Calculated properties

We ran r2SCAN+rVV10 on rev-vdW-DF2 geometries on an ordered monolayer of the sulfonic acid C10H5F17O3S (R-SO3H → RSO3* + ½ H2, R = 1H,1H,2H,2H-perfluorodecyl) on bare Mo(110) (3.58 molecules per nm², 1 per cell) (remark: this kind of calculation missed its lab check; such changes were mostly too negative) and found that its Φ_coated − Φ_uncoated is -0.15 eV. We ran PBEsol on the band of the Si-O stretch of OH bonded to Si (mixed with the Si-O stretch of O bonded to Hf and Si; 2 modes per cell) at the reacting site after the step O-H* + O-Hf(C5H5)(NMe2)2* → (O)2Hf(C5H5)(NMe2)* + HNMe2 (earlier: HfCp(NMe2)3 binds at O-H and loses NMe2 as HNMe2) on a-SiO2 (4.1 OH/nm²) (1.5 nm² cell) (remark: such values missed their lab check in r2SCAN+rVV10; one small patch, and a learned potential made the glass; the product may have lower forms) and found that its harmonic vibrational frequency (intensity-weighted average) is 956 cm^-1. We ran r2SCAN on a pair made of a substitutional aluminum impurity at the hafnium site and a substitutional lutetium impurity at the hafnium site in baddeleyite-type hafnium oxide (charge -2) (remark: such values missed their lab check) and found that its initial-state contribution to the O 1s XPS binding-energy shift from the pristine crystal, averaged over 2 atoms 3.1 Å from the defect centre is -0.66 eV, its O 1s initial-state CLS (binding-energy scale, perfect-crystal reference) of one atom at a distance of 3.3 Å from the defect centre is -1.19 eV, its O 1s initial-state CLS (binding-energy scale, perfect-crystal reference) of one atom at a distance of 3.5 Å from the defect centre is -0.63 eV, its O 1s initial-state CLS (binding-energy scale, perfect-crystal reference) of one atom at a distance of 3.8 Å from the defect centre is -0.57 eV, its O 1s initial-state CLS (binding-energy scale, perfect-crystal reference) of one atom at a distance of 3.9 Å from the defect centre is -0.47 eV and its O 1s initial-state CLS (binding-energy scale, perfect-crystal reference) of one atom at a distance of 4.2 Å from the defect centre is -0.61 eV. We ran HSE06//r2SCAN+rVV10 on the reaction O(surface) + 2 HF(g) → 2 F(surface) + H2O(g) on SrO-terminated tetragonal SrTiO3 (001), bare before modification, with 0.8 O/nm² substituted by 2 F each (1.21 nm² cell) (remark: not checked against measurements) and found that its coverage-averaged reaction energy, 0 → this coverage is -2.63 eV. When diffusion of tantalum-site vanadium via tantalum vacancies in theta-tantalum nitride (path: the lowest for long-range travel within one plane) is calculated with RPBE (remark: not checked against measurements), the migration barrier E_m is 3.27 eV, the migration volume (positive if pressure raises the barrier) is 3.4 Å^3, the strain derivative of the migration barrier for biaxial strain in the (001) plane (tensile positive) is -155 meV/%, the (∂E_m/∂ε)_min over orientations, uniaxial stress along [100], tension positive is -110 meV/% and the max. dE_m/dε over orientations (uniaxial stress ∥ [100], tensile ε > 0) is 56 meV/%. We ran r2SCAN on a Ga atom (bonded to 4 O; 3.88 Å from the defect) at interstitial H (charge +1; as a hydroxyl; nearest metals Zn at 2.3 Å, Zn at 2.4 Å, Ga at 2.5 Å, Zn at 2.8 Å and Zn at 3.0 Å) in amorphous gallium-zinc oxide (1:2 Ga:Zn) (remark: such values missed their lab check; a learned potential made the glass) and found that its nuclear quadrupole coupling constant C_Q of ⁷¹Ga is -18.1 MHz and its quadrupolar asymmetry parameter η_Q is 0.79. When the band of the antisymmetric Ti-Cl stretch of Cl bonded to Ru and Ti (one mode per cell) at the reacting site before the step TiCl2* → TiCl* + Cl* (earlier: TiCl4 dissociates at its bond to Cl, then the fragment gives Cl to the face) on bare Ru(0001) surface (1.0 nm² cell) is calculated with rev-vdW-DF2, the mean bond distance of the stretching bonds is 2.335 Å. We ran HSE06 on a regular C-C bond with added H and OH near the interface of SiO2 on the polar faces of 4H-SiC (model 4) (1.1 Å into the 4H-SiC from interface 1, the Si face, (0001), of 4H-SiC against SiO2) (remark: one site in one model; the defect moves or rebonds away from this site; a lower structure may be missing; a nearby site is lower; a lower state of another sort isn't counted; not checked against measurements) and found that its binding energy (positive if bound) relative to a free H atom and a free OH radical (charge +2 before and after) is 4.71 eV and its binding energy (positive if bound) relative to a free H atom and a free OH radical (Fermi level at the VBM of 4H-SiC) is 4.71 eV. When the reactant complex of the gas-phase reaction MoCp2 + SiH3NHSiH3 → MoH(N(SiH3)2)Cp2 (triplet; second reactant: a molecular model of an imide bridge; surface modeled: silicon nitride) is calculated with r2SCAN-D4//ωB97X-D3(BJ) (remark: not checked against measurements), the ΔH_298 with respect to the isolated reactants is -26.2 kJ mol⁻¹. When a Ga atom (bonded to 4 O at 1.77 to 1.91 Å) in amorphous In-Ga oxide (In:Ga = 1:2) (defect-free, quenched sample 5) is calculated with HSE06 on r2SCAN geometries (remark: such values missed their lab check; a learned potential made the glass), the nuclear quadrupole coupling constant C_Q of ⁷¹Ga is 25.5 MHz. We ran PBEsol on r2SCAN geometries on a single interstitial Sb atom in a-Ru37Ta37N26 (relaxed from the largest voids, mean over sites) (remark: the same calculation in r2SCAN missed its lab check; a learned potential made the glass; single hops understate the barrier to diffusion) and found that its activation energy of the lowest-barrier elementary jump is 3.10 eV and its E_sol(TS) of the lowest-barrier hop, ref. bulk Sb is 3.75 eV. When substitutional sodium in silicon-I (in the growth that favours it most, with chemical potentials relative to the elements of -0.14 eV for Na and 0 eV for Si) is calculated with r2SCAN with HSE06 band edges (remark: not converged with the cell's size; the defect may not keep this charge in a larger cell; not checked against measurements), the ΔE_f(q = +2) with the Fermi energy at the VBM is 3.62 eV. When a pair made of a substitutional magnesium impurity at the indium site and a substitutional magnesium impurity at the indium site in bixbyite indium oxide (charge -1, spin 1/2, on the In site with 6 O at a mean 2.18 Å and the In site with 6 O at a mean 2.19 Å, about C1 symmetry, nucleus: O with 1 Mg at 2.10 Å and 3 In at 2.17 to 2.24 Å, 2.62 Å from the atom with the most spin) is calculated with HSE06 (remark: this charge is never the stable one), the ¹⁷O HFC principal value A_ii (lowest in magnitude) is -3.55 MHz, the principal component of A(¹⁷O) with the second-largest magnitude is -3.76 MHz, the oxygen-17 hyperfine interaction tensor eigenvalue farthest from zero is -49.2 MHz and the core spin-polarisation contribution to A_iso(¹⁷O) is 13.0 MHz. We ran r2SCAN on W on Ga's site with added H near the interface of amorphous SiO2 on β-Ga2O3(-201) (2.6 Å into the β-Ga2O3 from interface 1) (remark: one site in one model; includes a wider rearrangement of the stack; its depth differs with its charge; not checked against measurements) and found that its thermodynamic transition level ε(+2/+1) relative to the β-Ga2O3 VBM is 2.04 eV. When Sn in place of Ga near the interface of amorphous SiO2 atop amorphous InGaZnO4 in model 2 (4.8 Å into the amorphous InGaZnO4 from interface 1, at a site bonded to 5 O, Fermi level at the VBM of amorphous InGaZnO4, against grey Sn and α-Ga) is calculated with r2SCAN (remark: one site in one model; not checked against measurements), the ΔE_f, charge state +1 is -0.47 eV. When a pair made of a substitutional germanium impurity at the aluminum site and a substitutional zirconium impurity at the aluminum site in wurtzite aluminum nitride (P63mc, #186) (in its lowest form at each charge) is calculated with r2SCAN (remark: not checked against measurements), the (0/-1) charge transition level above the VBM is 3.87 eV, the pressure dependence of the (0/-1) level above E_V, d(E_T − E_V)/dP is 7 meV/GPa and the d(E_C − E_T)/dp, 0/-1 level is 36 meV/GPa.